DFT results

WVMoCr (P4mm) by LDA -> D(E) averaged from about 0.4 eV below to about 0.4 eV above E$_F$ 0.594 states/eV per atom
TiTaAl$_2$ (P2/m) by r²SCAN+SOC -> D(E) averaged from about 0.2 eV below to about 0.2 eV above E$_F$ 0.810 states/eV per atom, mean Fermi velocity ⟨v$_F$⟩ 2.790 10⁵ m/s
GaAl$_2$B$_2$As$_5$ (Imm2) by HSE12 -> computed band gap 1.38 eV
BaSrZnAsSb (Pm) by evGW@r²SCAN -> computed band gap 1.04 eV